| Compound | Symmetry | Theory | Remark | Result |
|---|---|---|---|---|
| ordered Ga0.2In0.8N | I-4m2 | PET-MAD-S 1.6 (machine-learned potential) | - | Hill shear modulus 61.46 GPa; Hill-averaged Young's modulus 161.7 GPa; elastic tensor component C11 250.8 GPa; elastic tensor component C12 60.92 GPa; elastic tensor component C13 124.1 GPa; elastic tensor component C33 196.3 GPa |
| ordered W0.5Mo0.5Si | Imm2 | SevenNet-l3i5 (machine-learned potential) | - | Hill shear modulus 80.32 GPa; Hill-averaged Young's modulus 214.4 GPa; Poisson's ratio (Hill) 0.335; isotropic aggregate V_P 5.923 km/s; shear sound speed (polycrystalline) 2.951 km/s; Debye temperature (elastic) 398.6 K |
| ordered Mg0.2Cd0.2Zn0.6S | R3m | PET-OMat-S+D3(BJ) (machine-learned potential) | - | Hill shear modulus 24.45 GPa; Hill-averaged Young's modulus 65.53 GPa; elastic tensor component C11 107.2 GPa; elastic tensor component C12 48.84 GPa; elastic tensor component C13 44.39 GPa; elastic tensor component C33 125.0 GPa |
| BaCuSi2P3 | P21/m | GGA-PBEsol | - | Hill shear modulus 27.99 GPa; Hill-averaged Young's modulus 69.86 GPa; Poisson's ratio (Hill) 0.248; isotropic aggregate V_P 4.574 km/s; shear sound speed (polycrystalline) 2.648 km/s |
| NiFeZr4 | P4/mmm | PET-OMat-S (machine-learned potential) | - | Hill shear modulus 34.99 GPa; Hill-averaged Young's modulus 95.14 GPa; elastic tensor component C11 191.6 GPa; elastic tensor component C12 72.94 GPa; elastic tensor component C13 84.58 GPa; elastic tensor component C33 152.6 GPa |
| Mg2Hg3S4Se | R3m | PET-OMAD-S (machine-learned potential) | - | Hill shear modulus 14.77 GPa; Hill-averaged Young's modulus 40.68 GPa; elastic tensor component C11 81.51 GPa; elastic tensor component C12 46.84 GPa; elastic tensor component C13 39.51 GPa; elastic tensor component C33 82.76 GPa |
| ordered Cs2AgP0.5As0.5 | Amm2 | PET-MAD-S 1.6 (machine-learned potential) | - | Hill shear modulus 8.82 GPa; Hill-averaged Young's modulus 22.76 GPa; Poisson's ratio (Hill) 0.290; isotropic aggregate V_P 2.459 km/s; shear sound speed (polycrystalline) 1.338 km/s; Debye temperature (elastic) 134.7 K |
| Na2SiTeO6 | R3 | SevenNet-0 (machine-learned potential) | - | Hill shear modulus 41.39 GPa; Hill-averaged Young's modulus 107.2 GPa; elastic tensor component C11 224.9 GPa; elastic tensor component C12 92.40 GPa; elastic tensor component C13 29.82 GPa; elastic tensor component C33 108.4 GPa |
| IrRu5 | P-62m | GGA-PBEsol | - | Hill shear modulus 218.3 GPa; Hill-averaged Young's modulus 543.8 GPa; elastic tensor component C11 648.1 GPa; elastic tensor component C12 202.3 GPa; elastic tensor component C13 196.9 GPa; elastic tensor component C33 722.3 GPa |
| thortveitite-type cadmium pyrovanadate | - | r²SCAN | - | Hill shear modulus 29.68 GPa; Hill-averaged Young's modulus 80.69 GPa; Poisson's ratio (Hill) 0.359; isotropic aggregate V_P 5.381 km/s; shear sound speed (polycrystalline) 2.521 km/s; Debye temperature (elastic) 349.1 K |
| Al4BAs3Sb2 | R3m | PET-OMat-S (machine-learned potential) | - | Hill shear modulus 30.55 GPa; Hill-averaged Young's modulus 78.37 GPa; elastic tensor component C11 94.87 GPa; elastic tensor component C12 38.13 GPa; elastic tensor component C13 35.94 GPa; elastic tensor component C33 136.8 GPa |
| Ba3SrMg2S6 | Cm | PET-OMat-S (machine-learned potential) | - | Hill shear modulus 15.94 GPa; Hill-averaged Young's modulus 42.25 GPa; Poisson's ratio (Hill) 0.326; isotropic aggregate V_P 4.102 km/s; shear sound speed (polycrystalline) 2.085 km/s; Debye temperature (elastic) 229.2 K |
| RbLiZrF6 | P312 | GGA-PBEsol | - | Hill shear modulus 11.11 GPa; Hill-averaged Young's modulus 28.95 GPa; elastic tensor component C11 45.35 GPa; elastic tensor component C12 20.52 GPa; elastic tensor component C13 14.93 GPa |
| NbIrCuAl | F-43m | GGA-PBEsol | - | Hill shear modulus 33.11 GPa; Hill-averaged Young's modulus 94.47 GPa; elastic tensor component C11 222.5 GPa; elastic tensor component C12 210.9 GPa; elastic tensor component C44 84.65 GPa; Poisson's ratio (Hill) 0.427 |
| InTlCuAgTe4 | I-4 | PET-OMat-S (machine-learned potential) | - | Hill shear modulus 14.67 GPa; Hill-averaged Young's modulus 38.84 GPa; elastic tensor component C11 49.74 GPa; elastic tensor component C12 31.38 GPa; elastic tensor component C13 30.72 GPa; elastic tensor component C33 45.72 GPa |
| K4AuCl3 | Pm-3m | MACE-MPA-0 (machine-learned potential) | - | Hill shear modulus 8.18 GPa; Hill-averaged Young's modulus 21.30 GPa; elastic tensor component C11 34.05 GPa; elastic tensor component C12 9.95 GPa; elastic tensor component C44 6.28 GPa; Poisson's ratio (Hill) 0.303 |
| Al3B2P3Sb2 | R3m | MACE-MPA-0 (machine-learned potential) | - | Hill shear modulus 33.62 GPa; Hill-averaged Young's modulus 89.84 GPa; elastic tensor component C11 132.0 GPa; elastic tensor component C12 62.72 GPa; elastic tensor component C13 67.71 GPa; elastic tensor component C33 169.0 GPa |
| NaBaSb | P4/nmm | PET-OMat-S (machine-learned potential) | - | Hill shear modulus 16.19 GPa; Hill-averaged Young's modulus 39.98 GPa; elastic tensor component C11 50.29 GPa; elastic tensor component C12 11.73 GPa; elastic tensor component C13 16.70 GPa; elastic tensor component C33 36.31 GPa |
| AgCo2Zr2 | Immm | PET-OMat-S (machine-learned potential) | - | Hill shear modulus 26.78 GPa; Hill-averaged Young's modulus 75.36 GPa; Poisson's ratio (Hill) 0.407; isotropic aggregate V_P 4.575 km/s; shear sound speed (polycrystalline) 1.811 km/s; Debye temperature (elastic) 239.5 K |
| ordered Ba0.25Ca0.75S | P4/mmm | SevenNet-l3i5+D3(BJ) (machine-learned potential) | - | Hill shear modulus 29.50 GPa; Hill-averaged Young's modulus 74.33 GPa; elastic tensor component C11 86.96 GPa; elastic tensor component C12 45.22 GPa; elastic tensor component C13 20.61 GPa; elastic tensor component C33 118.1 GPa |
| YAg4Al | F-43m | SevenNet-l3i5 (machine-learned potential) | - | Hill shear modulus 21.16 GPa; Hill-averaged Young's modulus 58.15 GPa; elastic tensor component C11 97.68 GPa; elastic tensor component C12 66.54 GPa; elastic tensor component C44 25.99 GPa; Poisson's ratio (Hill) 0.374 |
| B1 barium selenide | - | r²SCAN | - | Hill shear modulus 22.94 GPa; Hill-averaged Young's modulus 57.51 GPa; elastic tensor component C11 88.54 GPa; elastic tensor component C12 14.09 GPa; elastic tensor component C44 16.41 GPa; Poisson's ratio (Hill) 0.254 |
| RhCu2Ga | P4/mmm | SevenNet-0 (machine-learned potential) | - | Hill shear modulus 31.43 GPa; Hill-averaged Young's modulus 88.49 GPa; elastic tensor component C11 180.9 GPa; elastic tensor component C12 164.4 GPa; elastic tensor component C13 128.1 GPa; elastic tensor component C33 232.5 GPa |
| nickel digermanide | Pnnm | SevenNet-0 (machine-learned potential) | - | Hill shear modulus 22.08 GPa; Hill-averaged Young's modulus 62.21 GPa; max. Γ phonon freq. (computed cell) 260.5 cm-1; Poisson's ratio (Hill) 0.409; isotropic aggregate V_P 4.508 km/s; shear sound speed (polycrystalline) 1.770 km/s |
| CaRh3SiGe | P-6m2 | PET-OMAD-S (machine-learned potential) | - | Hill shear modulus 79.68 GPa; Hill-averaged Young's modulus 203.2 GPa; elastic tensor component C11 229.6 GPa; elastic tensor component C12 80.13 GPa; elastic tensor component C13 113.0 GPa; elastic tensor component C33 314.4 GPa |
| ZnCa2PAs | Cmc21 | MACE-MPA-0 (machine-learned potential) | - | Hill shear modulus 29.41 GPa; Hill-averaged Young's modulus 74.15 GPa; max. Γ phonon freq. (computed cell) 264.7 cm-1; Poisson's ratio (Hill) 0.261; isotropic aggregate V_P 5.017 km/s; shear sound speed (polycrystalline) 2.855 km/s |
| ordered CsAuSe1.5S0.5 | Amm2 | PET-OMat-S (machine-learned potential) | - | Hill shear modulus 8.09 GPa; Hill-averaged Young's modulus 21.12 GPa; Poisson's ratio (Hill) 0.305; isotropic aggregate V_P 2.235 km/s; shear sound speed (polycrystalline) 1.183 km/s; Debye temperature (elastic) 122.3 K |
| HfTa2B6 | P6/mmm | SevenNet-0 (machine-learned potential) | - | Hill shear modulus 92.31 GPa; Hill-averaged Young's modulus 251.6 GPa; elastic tensor component C11 471.5 GPa; elastic tensor component C12 268.3 GPa; elastic tensor component C13 218.7 GPa; elastic tensor component C33 411.4 GPa |
| YCuSi | P4/nmm | PET-OMat-S (machine-learned potential) | - | Hill shear modulus 55.11 GPa; Hill-averaged Young's modulus 137.2 GPa; elastic tensor component C11 160.8 GPa; elastic tensor component C12 37.77 GPa; elastic tensor component C13 65.65 GPa; elastic tensor component C33 146.1 GPa |
| MoNbSi4C6 | P3m1 | MACE-MPA-0 (machine-learned potential) | doubtful: the cell is unstable against strain in DFT | Hill shear modulus 99.73 GPa; Hill-averaged Young's modulus 252.2 GPa; elastic tensor component C11 326.8 GPa; elastic tensor component C12 103.1 GPa; elastic tensor component C13 105.1 GPa; elastic tensor component C33 326.2 GPa |
| HfTiMoCu | P4mm | PET-OMat-S (machine-learned potential) | - | Hill shear modulus 39.16 GPa; Hill-averaged Young's modulus 107.1 GPa; elastic tensor component C11 202.8 GPa; elastic tensor component C12 118.4 GPa; elastic tensor component C13 96.99 GPa; elastic tensor component C33 186.8 GPa |
| Cd4S2SeTe | Amm2 | Stillinger-Weber (force field) | - | Hill shear modulus 31.13 GPa; Hill-averaged Young's modulus 78.26 GPa; Poisson's ratio (Hill) 0.257; isotropic aggregate V_P 4.196 km/s; shear sound speed (polycrystalline) 2.400 km/s; Debye temperature (elastic) 262.5 K |